Y6AlSi2 (Immm, No. 71); r2SCAN, from the optical spectrum; plasma frequency of the conduction electrons: 1.35 eV